DFT results

Sn2GeSe3 (No. 156), +1.6% biaxial strain in the (11-20) plane by DFT (PBEsol) → unit-cell edge length a 4.148 Å, lattice parameter c 10.31 Å, ρ_calc 5.992 g/cm^3, average nearest-neighbor distance 2.822 Å, d_min(Ge–first shell) 2.725 Å, distance from Ge to its farthest first-shell neighbor 3.028 Å
Zn2Pt6N (No. 225) by hybrid DFT (HSE06) → formation energy per atom -0.06 eV/atom
TiNb2Mo3 (P4/mmm) by rev-vdW-DF2 → DOS near EF (about ±0.2 eV) 1.102 states/eV per atom
Ni2LuMgP2 (No. 164), on the lattice of MgLaNi2P2 by DFT (PBEsol) → calculated bandgap 0.00 eV
tetragonal BaO2, +2.4% shear strain between [001] and [110] by LMBJ → calculated min. direct gap 4.213 eV
Ge3Si (No. 51), -1.5% biaxial strain in the (010) plane by DFT (PBEsol) → atomic volume 21.5 Å3/atom
TaRh2Ru (P4/mmm) by DFT (r2SCAN) → DOS near EF (about ±0.2 eV) 0.735 states/eV per atom, mean Fermi speed 4.896 10⁵ m/s, ħω_p (directional average) 6.234 eV, basal-plane Drude plasma energy ħω_p 5.986 eV, intraband plasma energy for polarisation parallel to the c axis 6.702 eV, direction-averaged ρλ 7.497 10⁻¹⁶ Ω m²
BaTiAs2 (P63/mmc) by HISS → calculated bandgap 0.00 eV
ScNb2Mg (P4/mmm) by HISS → wavenumber of the lowest-lying optical phonon at the Brillouin zone centre (negative if imaginary) 123.9 cm⁻¹
Ga5PAsSb3 (No. 160), +0.5% uniaxial strain along [11-20] by DFT (r2SCAN) → atomic volume 25.9 Å3/atom
SrBaAsI (No. 160) by r2SCAN+SOC → calculated bandgap 1.62 eV
Be4Na4AsP3 (No. 107) by r2SCAN+D4 → atomic volume 15.9 Å3/atom
YAgCuIn (Imm2) by SOGGA → DOS near EF (about ±0.4 eV) 0.359 states/eV per atom
AgCa2 (No. 139) by PET-OMAD-S (machine-learned potential) → atomic volume 29.7 Å3/atom
Mg2La4SrBaO10 (No. 97) by HISS → calculated min. direct gap 5.796 eV
ZrAgZn2 (P4/mmm) by DFT (PBEsol) → atomic volume 16.9 Å3/atom
BeHgMgS3 (No. 44) by r2SCAN+rVV10 → calculated min. direct gap 1.974 eV
RuSrO4F (No. 12) by hybrid DFT (HSE06) → net spin moment 0.14 Bohr magnetons per atom
SnNi2Co2Y (No. 65) by r2SCAN+rVV10 → formation energy per atom -0.22 eV/atom
Mo4HfSc (No. 216) by PET-OMat-S (machine-learned potential) → formation energy per atom -0.08 eV/atom
SnSiGe2 (P3m1), at 4.5 GPa by v2-sregTM → calculated bandgap 0.00 eV
chalcopyrite CdSnP2 (I-42d) by HISS → calculated bandgap 1.67 eV [measured: band gap 1.15 eV (chalcopyrite)]
NbGe2 (No. 139) by DFT (LDA) → θD from elastic constants 513.4 K
CdZnLa2Cs2Te6 (No. 38) by DFT (PBEsol) → atomic volume 38.1 Å3/atom
SnSe2 (I-42d), -4.5% uniaxial strain along [110] by AM05 → ΔE vs. the undeformed cell 1.914 meV per atom, σ (uniaxial, tension positive) -0.377 GPa
CuLaAs2 (No. 166) by DFT (PBEsol) (remark: doubtful) → mean Fermi speed 5.100 10⁵ m/s
Al8CuTi2 (No. 123) by DFT (r2SCAN) → DOS near EF (about ±0.4 eV) 0.463 states/eV per atom
Au2LaSrP2 (No. 164), -1.2% uniaxial strain along [11-20] by DFT (PBEsol) → wavenumber of the lowest-lying optical phonon at the Brillouin zone centre (negative if imaginary) 59.90 cm⁻¹
AuPdBa2P2 (No. 187), at 6 GPa by rev-vdW-DF2 → atomic volume 23.5 Å3/atom
In8P7As (No. 216) by r2SCAN+D4 → formation energy per atom -0.37 eV/atom
ZnInF3 (No. 221) by G0W0+BSE → refractive index n at 589 nm with electron-hole interaction 1.973
Zn2BeSTe2 (No. 186), -3% biaxial strain in the (11-20) plane by hybrid DFT (HSE06) → unit-cell edge length a 3.988 Å, lattice parameter c 19.39 Å, ρ_calc 5.173 g/cm^3, average nearest-neighbor distance 2.341 Å, d_min(Te–first shell) 2.439 Å, distance from Te to its farthest first-shell neighbor 2.597 Å